Task: estimate the HSE06 on r²SCAN geometries result for an O atom (neighbours Ga at 1.89 Å (which has 4 O), In at 2.03 Å (4 O), Zn at 2.09 Å (4 O); 2.01 Å from the defect) at an O vacancy (charge 0; the missing O was bonded to 1 In, 2 Ga and 1 Zn; nearest metals Zn at 1.7 Å, Ga at 1.8 Å, Ga at 1.9 Å, In at 2.5 Å and Zn at 3.7 Å) in low-density amorphous InGaZnO4 (5.24 g/cm³) (remark: such values missed their lab check; a learned potential made the glass; the sign means little, as η is near 1).
Answer: ¹⁷O quadrupole coupling C_Q (eQV_zz/h) 5.27 MHz and quadrupolar asymmetry parameter ηQ 0.95